DFT results

formula & system & functional & remark & Ge 3d5/2 core-level binding energy (CLBE, from the surface's pre-adsorption vacuum level, aligned to one measured peak) [eV] & Ge 3d5/2 binding energy shift relative to the substrate peak [eV] & initial-state component of the Ge 3d5/2 binding energy shift with respect to the substrate line [eV] & final-state contribution to the Ge 3d5/2 core-level shift relative to the substrate peak [eV] \\
\hline
clean Ge(100)-p(2×2) with buckled dimers & surface Ge atom (bonded to 3 Ge, and to As of the adsorbate; 0.7 Å below the adsorbate-free surface's top heavy atom) beside intact adsorbed AsH3, adsorbate coverage of 0.78 per nm² & r2SCAN ΔSCF on r2SCAN+rVV10 geometries & its lab check passed, but had no case like this; a 3p hole stands in for the 3d one; at best metastable, as a reacted form is lower & 34.15 & 0.35 & 0.23 & 0.12 \\